Calculated properties

[PBEsol] Na4GaCl5 (C2/m): computed smallest direct gap = 3.790 eV